Simulation summary

isolated system of one neutral helium atom and one neutral zirconium atom, lowest electronic state found, spin-unrestricted
functional: scalar-relativistic ωB97M-V
remark: unlike r2SCAN's
net number of unpaired spins (0.1 Å apart): 4
net number of unpaired spins (0.2 Å apart): 4
net number of unpaired spins (0.25 Å apart): 4
net number of unpaired spins (0.5 Å apart): 2
net number of unpaired spins (0.6 Å apart): 2
net number of unpaired spins (1.1 Å apart): 2

isolated system of one neutral aluminum atom and one neutral scandium atom, lowest electronic state found, spin-unrestricted
functional: scalar-relativistic PBE0
remark: unlike r2SCAN's
net number of unpaired spins (1.1 Å apart): 0.00
net number of unpaired spins (2 Å apart): 4

an isolated pair of neutral Sr and Ta atoms, lowest electronic state found, spin-unrestricted
functional: scalar-relativistic PBE0
remark: unlike r2SCAN's
net number of unpaired spins (0.9 Å apart): 1
net number of unpaired spins (1.8 Å apart): 1

isolated system of one neutral titanium atom and one neutral thallium atom, lowest electronic state found, spin-unrestricted
functional: scalar-relativistic LDA
remark: unlike r2SCAN's
net number of unpaired spins (1.6 Å apart): 3

isolated system of one neutral nickel atom and one neutral lutetium atom, lowest electronic state found, spin-unrestricted
functional: scalar-relativistic Hartree-Fock
remark: unlike r2SCAN's
net number of unpaired spins (0.4 Å apart): 3
net number of unpaired spins (0.9 Å apart): 3

isolated system of one neutral beryllium atom and one neutral niobium atom, lowest electronic state found, spin-unrestricted
functional: scalar-relativistic MP2
remark: unlike r2SCAN's
net number of unpaired spins (0.4 Å apart): 1

isolated system of one neutral manganese atom and one neutral lead atom, lowest electronic state found, spin-unrestricted
functional: scalar-relativistic r²SCAN
net number of unpaired spins (0.35 Å apart): 1
net number of unpaired spins (0.4 Å apart): 1
net number of unpaired spins (0.45 Å apart): 1
net number of unpaired spins (0.5 Å apart): 1
net number of unpaired spins (0.6 Å apart): 1
net number of unpaired spins (0.7 Å apart): 1

isolated system of one neutral magnesium atom and one neutral bismuth atom, lowest electronic state found, spin-unrestricted
functional: scalar-relativistic LDA
remark: unlike r2SCAN's
net number of unpaired spins (2.6 Å apart): 1

an isolated pair of neutral Al and Te atoms, lowest electronic state found, spin-unrestricted
functional: scalar-relativistic r²SCAN
remark: spin-contaminated, so the true ground state's may differ
net number of unpaired spins (0.5 Å apart): 1

isolated system of one neutral carbon atom and one neutral zinc atom, lowest electronic state found, spin-unrestricted
functional: scalar-relativistic r²SCAN
net number of unpaired spins (0.4 Å apart): 0.00
net number of unpaired spins (0.45 Å apart): 2
net number of unpaired spins (0.5 Å apart): 2
net number of unpaired spins (0.6 Å apart): 2
net number of unpaired spins (0.7 Å apart): 2
net number of unpaired spins (0.8 Å apart): 2

isolated system of one neutral iron atom and one neutral technetium atom, lowest electronic state found, spin-unrestricted
functional: scalar-relativistic r²SCAN
net number of unpaired spins (1.3 Å apart): 3
net number of unpaired spins (1.4 Å apart): 1
net number of unpaired spins (1.5 Å apart): 1
net number of unpaired spins (1.6 Å apart): 3
net number of unpaired spins (2 Å apart): 7

an isolated pair of neutral Mg and I atoms, lowest electronic state found, spin-unrestricted
functional: scalar-relativistic r²SCAN
net number of unpaired spins (0.5 Å apart): 3
net number of unpaired spins (0.6 Å apart): 1
net number of unpaired spins (0.7 Å apart): 1
net number of unpaired spins (0.8 Å apart): 1
net number of unpaired spins (0.9 Å apart): 1
net number of unpaired spins (1 Å apart): 1

isolated neutral Xe–Xe diatomic system, lowest electronic state found, spin-unrestricted
functional: scalar-relativistic r²SCAN
remark: spin-contaminated, so the true ground state's may differ
net number of unpaired spins (0.6 Å apart): 2

an isolated pair of neutral H and Al atoms, lowest electronic state found, spin-unrestricted
functional: scalar-relativistic CCSD(T)
remark: unlike r2SCAN's
net number of unpaired spins (0.5 Å apart): 0.00

an isolated pair of neutral Sr and Hf atoms, lowest electronic state found, spin-unrestricted
functional: scalar-relativistic Hartree-Fock
remark: unlike r2SCAN's
net number of unpaired spins (1 Å apart): 2
net number of unpaired spins (1.2 Å apart): 4
net number of unpaired spins (2.4 Å apart): 2
net number of unpaired spins (2.6 Å apart): 2
net number of unpaired spins (2.8 Å apart): 2

isolated system of one neutral calcium atom and one neutral arsenic atom, lowest electronic state found, spin-unrestricted
functional: scalar-relativistic r²SCAN
net number of unpaired spins (0.5 Å apart): 3
net number of unpaired spins (0.6 Å apart): 3
net number of unpaired spins (0.7 Å apart): 3
net number of unpaired spins (0.8 Å apart): 3
net number of unpaired spins (0.9 Å apart): 1
net number of unpaired spins (1 Å apart): 1